Computed values

crystal, symmetry, method, volume [Å3/atom]
Pb2SnHgTe4, "R-3m, No. 166", SevenNet-0 (machine-learned potential), 33.1